Relaxed structures from a DFT study of the aqueous cleavage of the Si-N bond of Si(NHSiH3)2(NH2)-NHSiH3 (a cluster model of silicon nitride) by HO2⁻ (keeping its O-O bond); 3 further explicit waters

They can include metastable forms and fragments. Learned potentials proposed many of the starting structures.

The reactants' complex (21 H, 4 N, 5 O and 4 Si atoms, charge -1, singlet), relaxed in B3LYP-D4 in a continuum of water:
34
pbc="F F F"
N -0.671 -0.704 -1.935
Si -1.182 0.298 -0.614
N -0.276 -0.191 0.753
Si -0.807 -0.315 2.384
N -0.829 1.941 -0.99
Si 0.168 3.006 -0.069
N -2.866 0.244 -0.246
Si -3.892 1.609 0.013
O 2.13 -0.902 -1.643
O 2.183 -1.437 -0.28
O 4.309 -2.991 -0.329
O 3.346 0.473 1.116
O 0.525 -3.497 -0.19
H -0.922 -1.693 -1.877
H -0.907 -0.37 -2.871
H 0.649 -0.599 0.535
H -1.549 0.902 2.8
H 0.385 -0.475 3.257
H -1.707 -1.476 2.635
H -1.213 2.33 -1.853
H 1.6 2.6 -0.052
H -0.271 3.098 1.346
H 0.083 4.353 -0.687
H -3.305 -0.672 -0.148
H -3.367 2.52 1.062
H -4.089 2.426 -1.214
H -5.218 1.1 0.448
H 1.15 -0.812 -1.803
H 3.509 -2.378 -0.315
H 5.068 -2.411 -0.172
H 2.841 1.278 0.929
H 2.887 -0.243 0.576
H 1.07 -4.284 -0.331
H 1.168 -2.725 -0.238

The products' complex (21 H, 4 N, 5 O and 4 Si atoms, charge -1, singlet), relaxed in B3LYP-D4 in a continuum of water:
34
pbc="F F F"
N -0.338 -2.236 1.657
Si 0.531 -0.821 0.503
N -0.139 0.405 1.545
Si 0.054 2.099 1.289
N -0.405 -1.394 -0.854
Si -0.152 -0.911 -2.491
N -3.192 0.147 -0.279
Si -3.693 0.494 1.332
O 2.745 0.499 -0.387
O 1.293 0.385 -0.562
O 3.214 2.952 -1.119
O 3.924 -0.67 -2.401
O 1.98 -1.549 0.923
H -0.118 -3.178 1.319
H 0.006 -2.19 2.62
H -0.656 0.143 2.381
H -0.578 2.602 0.041
H -0.637 2.777 2.424
H 1.459 2.579 1.314
H -1.082 -2.145 -0.725
H -0.467 0.512 -2.773
H -1.107 -1.722 -3.303
H 1.2 -1.201 -3.033
H -3.813 -0.424 -0.851
H -3.121 1.782 1.794
H -3.316 -0.533 2.348
H -5.175 0.6 1.318
H -1.359 -2.168 1.704
H 3.02 2.003 -0.814
H 2.828 3.511 -0.429
H 3.43 -0.223 -1.635
H 3.221 -1.038 -2.956
H -2.224 -0.146 -0.434
H 2.665 -0.942 0.534

An intermediate (21 H, 4 N, 5 O and 4 Si atoms, charge -1, singlet), relaxed in B3LYP-D4 in a continuum of water:
34
pbc="F F F"
N -0.516 0.662 -2.002
Si -0.326 0.365 -0.275
N -1.761 0.48 0.768
Si -2.074 -0.406 2.216
N 0.3 2.038 0.069
Si 0.007 2.995 1.453
N 1.101 -0.427 0.345
Si 2.57 0.376 0.73
O -2.26 -1.537 -1.079
O -0.885 -1.481 -0.626
O 0.74 -2.569 -2.568
O -0.532 -3.699 0.868
O 1.865 -0.015 -3.236
H -0.738 1.621 -2.264
H -1.128 0.028 -2.513
H -2.238 1.381 0.733
H -0.822 -0.866 2.869
H -2.813 0.471 3.161
H -2.907 -1.62 1.992
H 0.806 2.506 -0.682
H -1.349 3.627 1.495
H 0.993 4.109 1.516
H 0.116 2.209 2.711
H 1.149 -1.444 0.343
H 2.529 1.247 1.934
H 3.563 -0.699 1.026
H 3.147 1.183 -0.381
H -0.667 -2.863 0.349
H 0.123 -2.208 -1.887
H 1.239 -1.779 -2.861
H -2.655 -0.833 -0.514
H -0.199 -3.402 1.727
H 1.031 0.303 -2.769
H 2.59 0.245 -2.648

An intermediate (21 H, 4 N, 5 O and 4 Si atoms, charge -1, singlet), relaxed in B3LYP-D4 in a continuum of water:
34
pbc="F F F"
N -0.983 -1.864 -0.326
Si -0.048 -0.386 -0.416
N 1.7 -0.395 -0.432
Si 2.595 -0.549 -1.906
N -0.259 -0.12 -2.172
Si -0.538 1.387 -2.941
N -0.001 -0.567 1.748
Si 1.195 -1.442 2.701
O -0.792 1.123 -0.125
O -0.571 1.885 1.104
O -3.5 -1.035 0.836
O -2.888 1.37 2.169
O 1.948 2.501 0.567
H -1.197 -2.32 -1.21
H -0.752 -2.573 0.368
H 2.243 -0.592 0.406
H 2.589 0.669 -2.754
H 4.01 -0.778 -1.493
H 2.202 -1.705 -2.753
H -0.421 -0.939 -2.757
H 0.417 2.435 -2.5
H -0.348 1.199 -4.409
H -1.91 1.951 -2.777
H -0.945 -0.892 1.979
H 0.905 -1.346 4.151
H 1.174 -2.863 2.283
H 2.523 -0.85 2.422
H -0.038 0.467 1.917
H -2.656 -1.308 0.398
H -3.284 -0.188 1.291
H -1.991 1.637 1.772
H -3.504 2.065 1.898
H 2.14 1.648 0.135
H 0.986 2.376 0.827

A reactant or product on its own (11 H, 3 N, 2 O and 3 Si atoms, singlet), relaxed in B3LYP-D4 in a continuum of water:
19
pbc="F F F"
N -1.917 0.096 1.121
Si -0.65 -0.583 0.221
N -0.722 -0.175 -1.434
Si 0.419 0.797 -2.305
N 0.855 -0.096 0.868
Si 1.166 1.238 1.928
O -0.84 -2.264 0.395
O 0.322 -2.936 -0.174
H -2.762 0.432 0.665
H -2.091 -0.162 2.09
H -1.49 -0.56 -1.986
H -0.115 0.992 -3.675
H 1.756 0.155 -2.406
H 0.613 2.122 -1.664
H 1.666 -0.667 0.628
H 0.589 2.497 1.394
H 2.638 1.384 2.043
H 0.605 1.035 3.29
H -0.043 -3.305 -0.999
